Calculated properties

We ran DFT-r2SCAN on a (110) slab of NiAg8 (space group I4/mmm) (film 12.0 angstroms in thickness) and found that its average nearest-neighbor distance is 2.782 Å, its film thickness measured between the outermost atomic centers is 9.990 Å and its minimum atomic pair distance r_min is 2.763 Å.
We ran DFT-PBEsol on a (110) thin film of Sc3Ru2Co (thickness ≈ 9 Å, indexed as {110} in the underlying cubic cell, Ni substituted for the outermost Co) and found that its average nearest-neighbor distance is 2.625 Å, its height difference Δz between the highest and lowest atoms is 6.662 Å and its first-neighbor distance from a substitutional site to the film's host atoms is 2.545 Å.
We ran DFT-r2SCAN on the (11-20) surface of PbSnPo2 (space group R-3m) (4.6 Å film) and found that its average nearest-neighbor distance is 3.058 Å, its film thickness measured between the outermost atomic centers is 2.541 Å and its minimum atomic pair distance r_min is 3.033 Å.
When a (001) thin film of InSn2 (~7 Å thick, outermost Sn replaced by Pb) is calculated with DFT-PBEsol, the average nearest-neighbor distance is 3.270 Å, the height difference Δz between the highest and lowest atoms is 4.906 Å and the first-neighbor distance from a substitutional site to the film's host atoms is 3.371 Å.